Computed values

Task: estimate the r2SCAN+rVV10 result for pyrochlore PbRuO3.
Answer: largest site-resolved magnetic moment 1.10 μB, Js 0.00 T, unsigned degree of spin polarisation at EF 0.0 % and ferromagnetic stabilization energy relative to the lowest competing magnetic order -111 meV per magnetic atom

Q: What does r2SCAN+rVV10 give for Cl8 Li6 Ni1 (space group #225)?
A: The largest site-resolved magnetic moment is 1.61 μB, the Js is 0.00 T and the ferromagnetic stabilization energy relative to the lowest competing magnetic order is -4 meV per magnetic atom.

Q: What does r2SCAN+U give for Fe1 Li2 O3 (space group #9)?
A: The largest site-resolved magnetic moment is 3.34 μB, the Js is 0.00 T and the ferromagnetic stabilization energy relative to the lowest competing magnetic order is -14 meV per magnetic atom.

Q: What does r2SCAN+U give for Ag1 F3 Mn1 (space group #140)?
A: The largest site-resolved magnetic moment is 4.21 μB, the Js is 0.00 T and the ferromagnetic stabilization energy relative to the lowest competing magnetic order is -28 meV per magnetic atom.

Task: estimate the r2SCAN result for Ba4 O12 Ru3 Zr1 (space group #166).
Answer: largest site-resolved magnetic moment 0.89 μB, Js 0.00 T and ferromagnetic stabilization energy relative to the lowest competing magnetic order -1 meV per magnetic atom

Q: What does r2SCAN+U give for Mn2 O6 Pt1 (space group #136)?
A: The largest site-resolved magnetic moment is 2.53 μB, the Js is 0.00 T and the ferromagnetic stabilization energy relative to the lowest competing magnetic order is -40 meV per magnetic atom.

Q: What does r2SCAN+U give for Fe1 Mg4 O5 (space group #8) (remark: the magnetic order is undecided)?
A: The largest site-resolved magnetic moment is 3.49 μB, the Js is 0.49 T and the ferromagnetic stabilization energy relative to the lowest competing magnetic order is 0.0 meV per magnetic atom.

Q: What does r2SCAN+rVV10 give for LiScCrF6 (space group P2/c)?
A: The largest site-resolved magnetic moment is 3.02 μB, the Js is 0.00 T and the ferromagnetic stabilization energy relative to the lowest competing magnetic order is -85.3 meV per magnetic atom.

Task: estimate the PBEsol result for Hf1 Mn2 V1 (space group #225) (remark: the magnetic order is undecided).
Answer: largest site-resolved magnetic moment 0.50 μB, Js 0.11 T and unsigned degree of spin polarisation at EF 24 %

Task: estimate the r2SCAN result for F5 Fe1 Hg1 (space group #71).
Answer: largest site-resolved magnetic moment 3.97 μB, Js 0.00 T and ferromagnetic stabilization energy relative to the lowest competing magnetic order -83 meV per magnetic atom

Task: estimate the r2SCAN result for Li2Mn4CdP4 (space group Pm).
Answer: largest site-resolved magnetic moment 3.81 μB and Js 0.00 T

Task: estimate the r2SCAN+rVV10 result for Li2 Mn1 Se2 (space group #166).
Answer: largest site-resolved magnetic moment 4.26 μB, Js 0.00 T and ferromagnetic stabilization energy relative to the lowest competing magnetic order -83 meV per magnetic atom

Q: What does PBE give for Ce1 In1 Rh2 (space group #225)?
A: The largest site-resolved magnetic moment is 0.30 μB, the Js is 0.06 T, the unsigned degree of spin polarisation at EF is 31 % and the ferromagnetic stabilization energy relative to the lowest competing magnetic order is 1.5 meV per magnetic atom.

Q: What does r2SCAN+rVV10 give for Ge1 Mn1 Ni2 O6 (space group #12)?
A: The largest site-resolved magnetic moment is 2.84 μB, the Js is 0.00 T and the ferromagnetic stabilization energy relative to the lowest competing magnetic order is -10 meV per magnetic atom.

Q: What does r2SCAN give for Gd1 Re2 (space group #194)?
A: The largest site-resolved magnetic moment is 7.11 μB, the Js is 1.44 T, the unsigned degree of spin polarisation at EF is 19 % and the ferromagnetic stabilization energy relative to the lowest competing magnetic order is 13 meV per magnetic atom.

Task: estimate the r2SCAN+U result for Ca1 Mn2 O6 Pb1 (space group #31).
Answer: largest site-resolved magnetic moment 3.01 μB, Js 0.64 T and unsigned degree of spin polarisation at EF 49 %